{"formula": "Ge2HfN8Si3", "sg": "No. 12", "case": "Ge_Si^{0} defect (4-fold site), 56-atom cell, chemical potentials of the pure elements", "xc": "AM05", "remark": "doubtful: it includes the strain energy of another functional's geometry", "defect formation energy [eV]": 2.02}
{"formula": "Hf3TaS7Se", "sg": "P3m1", "case": "Br substituting for S (site 4 of 7), 1 in 28", "xc": "BEEF-vdW", "remark": "doubtful: it includes the strain energy of another functional's geometry", "substitution energy E_sub [eV]": -0.43}
{"formula": "chalcopyrite As2SiZn", "case": "Cu_Si defect, 1 out of 10", "xc": "HSE06 hybrid DFT", "theoretical maximum gap around the Fermi energy [eV]": 1.431, "theoretical occupied-unoccupied gap [eV]": 0.000, "experiment": "undoped As2SiZn (chalcopyrite, I-42d): band gap 1.7 eV (300 K, direct)"}
{"formula": "FeCo3Pt4", "sg": "I4/mmm", "case": "neutral Pt vacancy, 32-atom cell, from the pure elements", "xc": "MACE-MPA-0 (machine-learned potential)", "defect formation energy [eV]": 2.02}
{"formula": "La2CoIr3", "sg": "R-3m", "xc": "DFT (PBEsol)", "volume [Å3/atom]": 17.8}
{"formula": "O8Sr3V2", "sg": "No. 166", "case": "Hf_V defect, 1 out of 4", "xc": "r2SCAN+rVV10", "substitution energy E_sub [eV]": 2.33}
{"formula": "Au7In6Sn2", "sg": "R3", "case": "Ge substituting for In (11-fold site), 1 in 12", "xc": "HSE06 hybrid DFT", "substitution energy E_sub [eV]": 0.45}
{"formula": "Se8VZr3", "sg": "No. 166", "case": "ultrathin sheet, 1 ML", "xc": "rVV10", "E_f [eV per atom]": -1.00}
{"formula": "Ba2IrGaN", "sg": "P4/mmm", "case": "O substituting for N, 12.5% O", "xc": "TM", "remark": "doubtful: the cells may differ in a second way, such as a distortion that only some of them made, so their differences needn't come from the stated change", "mean density of states in a window of roughly ±0.4 eV centred on EF [states/eV per atom]": 0.571}
{"formula": "Ir3PtRh3", "sg": "No. 148", "xc": "DFT (PBEsol)", "remark": "without LO-TO splitting", "highest-frequency Γ mode without LO–TO splitting [cm-1]": 232}
{"formula": "I6LaNa2Tl", "sg": "No. 146", "case": "V_I^{0} defect (site 2 of 2), supercell of 30 atoms", "xc": "HSE06 hybrid DFT", "theoretical maximum gap around the Fermi energy [eV]": 2.493, "theoretical occupied-unoccupied gap [eV]": 1.128, "M_tot per cell [μ_B]": 1, "largest atomic spin magnetic moment [μ_B]": 0.255}
{"formula": "GdLa2O3", "sg": "No. 164", "xc": "DFT (PBEsol)", "stiffness matrix element C13 [GPa]": 108.9, "stiffness matrix element C33 [GPa]": 211.7, "stiffness matrix element C44 [GPa]": 97.49, "largest atomic spin magnetic moment [μ_B]": 6.771, "Poisson's ratio (Voigt–Reuss–Hill average)": 0.270, "polycrystalline longitudinal sound velocity [km s⁻¹]": 5.366}